First-principles data

* ZnMg<sub>3</sub>O<sub>4</sub>(100) surface (Pm-3m): r²SCAN specific surface energy 1.02 J/m2
* YMo2N5 (Pnc2): r²SCAN density 4.52 g/cm3, energy relative to competing phases 111 meV/atom, E<sub>coh</sub> per atom 5.67 eV/atom
* FeRhO3 (R3m): r2SCAN+U formation enthalpy -1.31 eV/atom
* ZrInN (P4/nmm): r²SCAN density 6.59 g/cm3, energy relative to competing phases 227 meV/atom, E<sub>coh</sub> per atom 5.37 eV/atom, total DOS at the Fermi energy 0.30 per eV per atom
* Cr<sub>2</sub>La<sub>2</sub>B<sub>3</sub> (C2/m): r²SCAN (remark: the magnetic order is undecided) magnetic moment per atom 0.05 μ_B/atom
* Ru<sub>6</sub>Bi<sub>8</sub>Sr<sub>7</sub>O<sub>42</sub> (P3): HSE06 calculated band gap E<sub>g</sub> 2.26 eV
* VSnPt<sub>2</sub>Se<sub>6</sub> (P1): r2SCAN+rVV10 V/N 21.8 Å3/atom
* Tc<sub>5</sub>Sr<sub>4</sub>O<sub>15</sub>(120) surface (P4/m): r²SCAN specific surface energy 1.21 J/m2
* Mo<sub>2</sub>Sr<sub>2</sub>O<sub>7</sub> (R3m), j: 0.2, double counting: following, bands: r2scan, kelvin: 600: r2SCAN+DMFT at 600 K with J = 0.2 eV DMFT magnetic-ion character of the band-edge states (lesser of the two edge values, 0 if there is no gap or a broad band defines it) 0.00 %
* HfNiSe<sub>4</sub> (P2): r2SCAN+rVV10 magnetic moment per atom 0.00 μ_B/atom
* CdBaPF (P6<sub>3</sub>mc): r²SCAN V/N 24.3 Å3/atom
* MnF2 (Pbcn), (010) surface: r2SCAN+U specific surface energy 0.61 J/m2